RPBE gives Re migration along the Σ5 (310)[001] symmetric tilt grain boundary in fcc Rh (remark: the same calculation in r2SCAN missed its lab check) a migration barrier of the pair of substitutional Re and a vacancy on Rh sites (along [001]) of 1.19 eV, a migration barrier of the pair of substitutional Re and a vacancy on Rh sites (along [1-30]) of 1.25 eV, a migration barrier of the Re interstitial or interstitialcy (along [001]) of 0.37 eV and a migration barrier of the Re interstitial or interstitialcy (along [1-30]) of 0.78 eV.